Computed values

## the reactant complex of the gas-phase ligand exchange Ga(C2H5)3 + SiCl(CH3)3 → Ga(C2H5)2Cl + Si(CH2CH3)(CH3)3, singlet
ωB97X-D3(BJ) results
Ga-C distance (bond that the reaction breaks): 1.99 Å
Ga-C Mayer bond order (bond that the reaction breaks): 0.99
Si-Cl distance (bond that the reaction breaks): 2.11 Å
Si-Cl Mayer bond order (bond that the reaction breaks): 0.95
Ga-Cl distance (bond that the reaction forms): 2.71 Å
Ga-Cl Mayer bond order (bond that the reaction forms): 0.20